Relaxed structures from a DFT study of Cu on Al's site at the Al core of the 30° Shockley partial in AlAs (F-43m)

They can include metastable forms and reference structures, such as a clean host or a free molecule. Learned potentials proposed many of the starting structures, and made any amorphous part.

The defect in the dipole's cell (Al287As288Cu, charge +2), relaxed in r2SCAN:
576
Lattice="21.4726 -19.6914 0.9582 20.3661 19.6914 -0.876 0 0 16.0645" pbc="T T T"
As 12.513 9.412 -0.363
Al 14.845 10.234 -0.258
Al 28.77 10.238 -0.308
As 14.866 12.706 -0.256
As 17.219 6.145 -0.192
Al 19.541 6.956 -0.156
Al 26.491 6.968 -0.202
As 19.512 9.414 -0.186
As 26.463 9.417 -0.223
Al 21.832 10.228 -0.177
As 21.832 12.686 -0.159
Al 17.201 13.518 -0.178
Al 24.147 13.502 -0.183
As 21.945 2.859 -0.057
Al 17.29 3.69 -0.117
Al 24.246 3.682 -0.071
As 24.187 6.137 -0.148
As 17.257 15.984 -0.115
As 24.167 15.96 -0.118
Al 19.596 16.811 -0.078
As 12.998 -0.457 0.133
As 19.776 -0.411 0.076
As 26.659 -0.436 0.13
Al 15.245 0.419 0.055
Al 22.084 0.405 0.077
Al 28.911 0.423 0.142
As 17.598 -3.681 0.209
As 24.578 -3.702 0.232
Al 19.908 -2.866 0.185
Al 13.019 -2.919 0.282
Al 26.896 -2.888 0.279
As 29.335 -6.971 0.408
As 31.694 -3.65 0.432
Al 10.745 -6.301 0.46
Al 31.666 -6.134 0.505
As 10.781 -3.892 0.466
As 8.404 -7.013 0.59
Al 6.101 -2.901 0.7
Al 34.047 -2.864 0.726
As 6.145 -0.429 0.838
Al 32.063 0.664 0.799
As 34.25 -0.392 0.948
Al 3.905 0.443 0.935
As 41.221 -0.413 1.016
Al 38.913 0.424 1.037
As 4.235 2.885 1.19
Al 6.597 3.682 1.266
Al 34.556 3.762 1.367
As 6.653 6.142 1.375
As 34.584 6.204 1.471
As 32.251 2.974 1.582
Al 8.999 6.923 1.563
Al 11.346 10.243 1.626
As 11.443 2.818 1.67
As 13.709 6.137 1.722
Al 29.942 7.037 1.692
As 29.938 9.473 1.696
As 9.595 -0.612 1.753
Al 13.767 3.678 1.798
As 27.655 6.167 1.806
Al 16.038 6.957 1.8
As 16.019 9.42 1.762
As 22.992 9.41 1.83
Al 18.348 10.233 1.817
Al 25.304 10.226 1.794
As 18.359 12.696 1.831
As 25.297 12.68 1.811
As 18.463 2.865 1.917
As 25.411 2.863 1.949
Al 20.778 3.682 1.94
Al 27.694 3.716 1.859
As 20.709 6.137 1.863
Al 23.023 6.954 1.858
Al 20.685 13.513 1.856
As 20.732 15.975 1.923
Al 23.055 16.806 1.914
Al 21.077 -15.982 2.137
As 16.318 -0.41 2.118
As 23.247 -0.424 2.11
As 30.251 -0.375 2.112
Al 11.788 0.404 2.06
Al 18.622 0.413 2.084
Al 25.536 0.411 2.12
As 18.754 -16.812 2.159
As 21.143 -13.523 2.229
Al 23.469 -12.706 2.247
As 21.082 -3.691 2.203
Al 16.445 -2.866 2.22
Al 23.396 -2.879 2.221
Al 16.532 -12.68 2.276
As 16.531 -10.228 2.318
As 23.492 -10.245 2.284
Al 18.848 -9.415 2.279
Al 25.82 -9.435 2.335
As 18.824 -6.959 2.271
As 25.816 -6.97 2.316
Al 14.185 -6.156 2.348
Al 21.14 -6.147 2.262
As 14.145 -3.699 2.31
As 28.115 -3.686 2.314
Al 28.145 -6.157 2.391
Al 9.564 -3.012 2.392
Al 30.437 -2.838 2.354
As 30.494 -10.289 2.483
Al 11.894 -9.434 2.459
As 11.882 -6.991 2.494
As 32.837 -6.966 2.539
Al 7.241 -6.205 2.61
Al 35.174 -6.16 2.7
As 7.253 -3.755 2.66
Al 7.494 0.414 2.728
As 35.218 -3.681 2.752
Al 37.573 -2.877 2.853
As 2.822 -0.421 2.946
As 37.71 -0.406 3.023
Al 0.529 0.424 2.979
Al 35.428 0.488 3.009
As 7.819 2.822 3.261
As 35.651 2.917 3.372
Al 33.441 6.997 3.507
Al 10.19 3.586 3.611
Al 31.102 3.754 3.627
As 10.182 6.07 3.6
As 31.127 6.194 3.656
Al 12.512 6.931 3.708
As 12.513 9.409 3.656
Al 28.776 10.256 3.715
As 14.949 2.858 3.847
As 17.213 6.138 3.825
Al 26.494 6.971 3.818
As 19.513 9.415 3.83
As 26.47 9.423 3.796
Al 14.845 10.233 3.758
Al 21.834 10.232 3.839
As 14.864 12.705 3.761
Al 17.199 13.514 3.837
Al 24.16 13.514 3.832
As 28.848 2.894 3.882
Al 17.28 3.679 3.904
Al 24.254 3.688 3.948
As 24.191 6.142 3.872
Al 19.538 6.954 3.862
As 21.842 12.693 3.856
As 17.249 15.981 3.9
As 24.212 15.978 3.896
Al 19.585 16.807 3.938
As 21.954 2.861 3.962
As 22.218 -16.81 4.138
As 19.805 -0.416 4.095
As 26.759 -0.423 4.129
Al 15.093 0.411 4.093
Al 22.099 0.408 4.104
Al 29.034 0.462 4.078
Al 17.614 -15.969 4.175
Al 24.553 -15.984 4.161
Al 19.99 -12.695 4.243
As 17.613 -3.693 4.225
As 24.587 -3.693 4.247
Al 19.919 -2.872 4.204
As 12.754 -0.425 4.196
As 17.668 -13.512 4.272
As 24.625 -13.525 4.258
Al 26.959 -12.716 4.331
As 20.003 -10.236 4.284
Al 15.377 -9.424 4.339
Al 22.326 -9.423 4.288
As 15.356 -6.972 4.339
As 22.311 -6.962 4.278
Al 24.635 -6.156 4.31
Al 17.665 -6.148 4.281
Al 12.961 -2.878 4.303
Al 26.909 -2.883 4.292
As 13.069 -10.256 4.428
As 26.992 -10.25 4.356
As 29.337 -6.963 4.423
As 31.679 -3.618 4.425
Al 29.327 -9.444 4.466
Al 10.69 -6.14 4.486
Al 31.664 -6.118 4.513
As 10.646 -3.652 4.497
As 8.395 -6.986 4.611
Al 6.171 -2.899 4.712
Al 34.045 -2.892 4.766
As 6.423 -0.433 4.805
Al 4.08 0.413 4.92
As 34.307 -0.416 5.029
As 41.183 -0.418 5.034
Al 38.894 0.431 5.059
As 4.262 2.869 5.196
Al 6.613 3.672 5.265
Al 34.594 3.79 5.431
As 6.661 6.137 5.378
As 34.592 6.222 5.508
Al 32.256 0.658 5.584
Al 9.003 6.925 5.572
Al 11.344 10.251 5.639
As 11.4 2.789 5.711
As 32.272 3.037 5.668
As 13.697 6.119 5.742
Al 29.965 6.987 5.689
As 29.948 9.434 5.694
Al 13.743 3.653 5.824
As 27.665 6.156 5.821
Al 16.03 6.947 5.815
As 16.016 9.412 5.777
As 22.99 9.408 5.847
Al 18.344 10.23 5.831
Al 25.302 10.222 5.811
As 18.359 12.694 5.845
As 25.291 12.674 5.832
As 18.47 2.865 5.931
Al 27.701 3.709 5.898
As 20.71 6.137 5.879
Al 23.023 6.953 5.876
Al 20.685 13.513 5.868
As 20.735 15.976 5.931
Al 23.058 16.812 5.916
As 25.422 2.857 5.966
Al 20.783 3.682 5.956
As 16.335 -0.418 6.074
As 23.284 -0.419 6.126
Al 18.633 0.412 6.074
Al 25.587 0.407 6.127
As 18.738 -16.807 6.171
Al 21.066 -15.978 6.151
As 21.137 -13.519 6.244
As 21.089 -3.686 6.225
Al 16.444 -2.873 6.22
Al 23.406 -2.876 6.239
As 30.202 -0.41 6.167
Al 16.543 -12.672 6.3
Al 23.463 -12.699 6.263
As 16.534 -10.222 6.342
As 23.49 -10.239 6.299
Al 18.851 -9.411 6.299
As 18.826 -6.956 6.293
As 25.817 -6.967 6.333
Al 14.188 -6.167 6.347
Al 21.144 -6.144 6.281
As 14.145 -3.711 6.287
As 28.117 -3.687 6.334
Al 11.662 0.391 6.277
Al 11.897 -9.453 6.437
Al 25.82 -9.432 6.353
As 11.885 -7.008 6.436
Al 28.146 -6.159 6.41
Al 30.451 -2.882 6.396
As 30.495 -10.286 6.496
As 32.833 -6.955 6.552
Al 7.234 -6.214 6.641
Al 9.536 -3.009 6.629
Al 35.176 -6.169 6.724
As 7.23 -3.769 6.715
As 35.223 -3.694 6.784
Al 37.581 -2.887 6.878
As 2.846 -0.412 6.893
Al 7.365 0.439 6.947
Al 0.546 0.426 6.955
As 37.756 -0.42 7.065
Al 35.497 0.477 7.09
As 9.54 -0.604 7.251
As 7.78 2.857 7.296
As 35.673 2.911 7.417
Al 33.442 7.027 7.544
Al 10.166 3.605 7.64
As 10.173 6.084 7.618
Al 31.109 3.783 7.734
As 31.13 6.216 7.695
Al 12.507 6.937 7.723
As 12.511 9.415 7.67
Al 28.776 10.222 7.719
As 17.217 6.145 7.839
Al 26.498 6.958 7.837
As 19.51 9.415 7.845
As 26.466 9.408 7.809
Al 14.846 10.229 7.774
As 14.868 12.699 7.781
Al 24.144 13.503 7.848
As 14.97 2.86 7.859
As 28.863 2.89 7.918
Al 17.288 3.691 7.915
As 24.193 6.133 7.887
Al 19.539 6.957 7.876
Al 21.83 10.229 7.855
As 21.83 12.688 7.872
Al 17.204 13.512 7.855
As 17.263 15.978 7.922
As 24.165 15.961 7.912
As 21.957 2.857 7.979
Al 24.261 3.678 7.969
Al 19.601 16.81 7.955
As 22.22 -16.809 8.144
As 19.792 -0.409 8.112
Al 15.242 0.418 8.087
Al 22.107 0.404 8.119
Al 17.629 -15.966 8.206
Al 24.558 -15.985 8.164
As 17.6 -3.682 8.242
Al 19.912 -2.865 8.219
As 12.996 -0.46 8.165
As 26.77 -0.424 8.163
Al 29.04 0.46 8.174
As 17.675 -13.511 8.295
As 24.627 -13.525 8.264
Al 19.995 -12.692 8.264
Al 26.964 -12.725 8.34
As 20.008 -10.234 8.301
Al 22.329 -9.421 8.307
As 22.316 -6.961 8.294
Al 24.639 -6.153 8.328
Al 17.658 -6.139 8.299
As 24.594 -3.691 8.265
Al 13.017 -2.922 8.314
Al 26.918 -2.884 8.319
As 26.994 -10.255 8.37
As 13.054 -10.218 8.449
Al 15.372 -9.411 8.36
As 15.344 -6.957 8.358
As 29.337 -6.965 8.442
Al 29.328 -9.446 8.483
Al 10.744 -6.306 8.49
Al 31.666 -6.121 8.538
As 10.779 -3.895 8.497
As 31.686 -3.622 8.465
As 8.405 -7.025 8.619
Al 6.099 -2.898 8.731
Al 34.056 -2.891 8.799
As 6.143 -0.427 8.867
As 41.245 -0.415 9.049
Al 3.903 0.445 8.963
As 34.322 -0.418 9.065
Al 38.948 0.428 9.092
As 4.234 2.887 9.219
Al 6.596 3.682 9.297
As 6.652 6.143 9.406
Al 34.605 3.784 9.482
As 34.599 6.22 9.528
Al 8.999 6.924 9.595
As 11.442 2.818 9.702
As 32.289 3.034 9.745
Al 29.962 7.006 9.725
As 29.946 9.449 9.716
Al 11.343 10.25 9.658
As 9.593 -0.612 9.783
Al 13.765 3.678 9.829
As 13.707 6.137 9.753
As 27.669 6.154 9.842
Al 16.038 6.956 9.832
As 16.019 9.417 9.795
Al 18.347 10.231 9.849
Al 25.304 10.225 9.823
As 25.296 12.68 9.84
Al 32.339 0.647 9.864
As 18.464 2.866 9.947
Al 27.717 3.704 9.941
As 20.709 6.138 9.893
Al 23.023 6.954 9.889
As 22.991 9.41 9.86
As 18.36 12.693 9.865
Al 20.684 13.512 9.888
Al 23.056 16.806 9.946
As 25.433 2.857 9.988
Al 20.779 3.682 9.97
As 20.735 15.973 9.956
As 16.318 -0.41 10.148
As 23.303 -0.416 10.142
Al 11.785 0.404 10.091
Al 18.623 0.414 10.112
As 18.755 -16.807 10.196
Al 21.078 -15.979 10.169
As 21.093 -3.683 10.235
As 30.225 -0.406 10.24
Al 25.614 0.408 10.167
As 21.145 -13.52 10.261
Al 16.547 -12.669 10.321
Al 23.471 -12.704 10.279
As 23.494 -10.242 10.316
Al 18.854 -9.409 10.313
As 18.83 -6.953 10.303
As 25.818 -6.967 10.35
Al 21.147 -6.141 10.295
As 14.145 -3.7 10.341
Al 16.444 -2.866 10.251
Al 23.41 -2.873 10.256
As 16.538 -10.22 10.354
Al 25.822 -9.433 10.368
Al 14.185 -6.157 10.379
Al 28.147 -6.156 10.43
As 28.12 -3.685 10.358
Al 9.562 -3.013 10.422
Al 30.455 -2.879 10.443
As 30.493 -10.287 10.516
Al 11.897 -9.438 10.49
As 11.882 -6.995 10.522
As 32.833 -6.957 10.574
Al 7.239 -6.205 10.635
Al 35.177 -6.17 10.74
As 7.252 -3.755 10.688
As 35.227 -3.703 10.807
Al 7.492 0.414 10.759
Al 37.58 -2.886 10.893
As 2.832 -0.421 10.978
Al 0.544 0.424 11.016
As 37.777 -0.422 11.072
Al 35.503 0.447 11.168
As 7.817 2.822 11.292
As 35.683 2.904 11.46
Al 10.188 3.586 11.643
As 10.181 6.07 11.632
Al 33.444 7.017 11.565
As 31.129 6.228 11.716
Al 12.511 6.931 11.739
As 12.512 9.408 11.686
Al 28.776 10.259 11.73
Al 31.147 3.792 11.828
Al 26.496 6.97 11.849
As 26.471 9.423 11.822
Al 14.845 10.228 11.792
As 14.866 12.696 11.798
As 14.948 2.859 11.877
Al 17.279 3.679 11.934
As 17.212 6.138 11.857
As 24.192 6.142 11.898
Al 19.537 6.954 11.893
As 19.513 9.414 11.862
Al 21.834 10.232 11.87
As 21.842 12.693 11.888
Al 17.2 13.509 11.872
Al 24.16 13.514 11.863
As 17.255 15.972 11.939
As 24.212 15.978 11.928
As 21.954 2.862 11.989
As 28.888 2.892 11.952
Al 24.256 3.687 11.979
Al 19.589 16.803 11.973
As 19.809 -0.414 12.117
Al 15.091 0.412 12.122
Al 22.106 0.409 12.119
As 22.222 -16.809 12.169
Al 17.626 -15.965 12.228
Al 24.555 -15.983 12.192
Al 19.922 -2.868 12.233
As 12.753 -0.425 12.227
As 26.82 -0.409 12.206
As 17.681 -13.507 12.313
As 24.626 -13.524 12.29
Al 19.998 -12.69 12.279
As 20.009 -10.231 12.317
Al 22.33 -9.418 12.321
As 22.316 -6.957 12.31
Al 17.668 -6.143 12.313
Al 24.64 -6.149 12.345
As 17.615 -3.688 12.255
As 24.597 -3.686 12.282
Al 12.96 -2.878 12.333
Al 26.921 -2.873 12.342
Al 29.129 0.469 12.288
Al 26.96 -12.715 12.363
As 26.992 -10.25 12.388
Al 15.382 -9.414 12.376
As 15.359 -6.964 12.371
As 13.073 -10.238 12.463
Al 29.327 -9.443 12.5
As 29.338 -6.964 12.459
Al 10.689 -6.138 12.514
As 10.646 -3.65 12.527
As 31.691 -3.617 12.496
As 8.394 -6.984 12.633
Al 31.662 -6.107 12.556
Al 6.172 -2.9 12.743
Al 34.056 -2.806 12.791
As 6.426 -0.433 12.838
As 34.116 -0.355 12.988
Al 4.083 0.413 12.956
As 41.211 -0.424 13.074
Al 38.928 0.422 13.109
As 4.263 2.869 13.229
Al 6.613 3.672 13.297
As 6.661 6.136 13.411
Al 34.558 3.815 13.499
As 34.61 6.249 13.55
Al 9.003 6.924 13.604
As 11.399 2.789 13.743
Al 29.945 7.039 13.721
As 29.937 9.475 13.723
Al 11.345 10.249 13.671
As 32.306 3.014 13.788
As 13.697 6.119 13.773
Al 16.03 6.946 13.849
As 16.016 9.411 13.812
Al 25.303 10.224 13.839
Al 13.744 3.653 13.855
Al 27.701 3.71 13.943
As 20.709 6.138 13.909
As 27.659 6.163 13.852
Al 23.023 6.954 13.904
As 22.991 9.409 13.877
Al 18.345 10.229 13.866
As 18.36 12.692 13.881
As 25.292 12.676 13.862
Al 20.686 13.511 13.902
As 18.467 2.865 13.96
As 25.414 2.863 13.996
Al 20.78 3.683 13.982
As 20.737 15.973 13.967
Al 23.059 16.81 13.95
As 16.335 -0.416 14.102
As 23.259 -0.42 14.148
Al 18.632 0.413 14.098
Al 25.554 0.41 14.147
Cu 32.312 0.707 14.142
As 18.761 -16.812 14.209
Al 21.077 -15.977 14.187
As 21.143 -13.519 14.279
Al 16.551 -12.656 14.337
Al 23.466 -12.699 14.296
As 23.491 -10.239 14.332
Al 18.857 -9.404 14.332
As 18.829 -6.95 14.325
Al 21.145 -6.142 14.313
As 14.146 -3.706 14.318
As 21.086 -3.686 14.255
Al 16.445 -2.87 14.251
Al 23.401 -2.875 14.269
Al 11.662 0.391 14.309
As 16.543 -10.208 14.376
Al 25.82 -9.433 14.386
As 25.815 -6.969 14.367
Al 14.189 -6.16 14.379
Al 28.143 -6.156 14.443
As 28.119 -3.688 14.373
As 30.294 -0.399 14.389
As 30.495 -10.288 14.529
Al 11.895 -9.437 14.47
As 11.885 -6.995 14.468
Al 30.45 -2.854 14.466
As 32.835 -6.962 14.584
Al 7.235 -6.215 14.669
Al 35.173 -6.156 14.748
As 7.231 -3.77 14.745
Al 9.537 -3.008 14.661
As 35.222 -3.686 14.795
Al 37.574 -2.876 14.903
As 2.852 -0.414 14.932
Al 0.552 0.422 14.997
Al 7.366 0.438 14.981
Al 35.422 0.435 14.996
As 37.726 -0.412 15.073
As 9.541 -0.604 15.286
As 7.78 2.857 15.329
As 35.692 2.874 15.426
Al 33.427 7.049 15.566
Al 10.167 3.605 15.673
Al 31.109 3.886 15.705
As 10.174 6.083 15.65
As 31.097 6.305 15.727
Al 12.509 6.936 15.755
As 14.971 2.86 15.892
As 28.869 2.89 15.941
As 22.227 -16.811 16.181
Al 17.624 -15.975 16.231
Al 24.562 -15.986 16.2
As 17.679 -13.517 16.324
As 24.628 -13.527 16.298
Al 19.994 -12.695 16.296
As 20.007 -10.238 16.334
Al 22.327 -9.425 16.339
As 22.31 -6.967 16.327
Al 17.658 -6.137 16.331
Al 26.965 -12.726 16.373
As 26.993 -10.258 16.402
Al 15.372 -9.402 16.391
As 15.344 -6.95 16.391
Al 24.631 -6.16 16.36
As 13.053 -10.198 16.481
Al 29.326 -9.449 16.515
